DFT results

| Crystal | Space group | Functional | Remark | Formation energy [eV per atom] |
|---|---|---|---|---|
| Be3Cd5S8 | R3m | MS-B86bl | doubtful: it includes the strain energy of another functional's geometry | -0.6 |
| Nb8Pd | I4/mmm | MACE-MPA-0 (machine-learned potential) | - | -0.1 |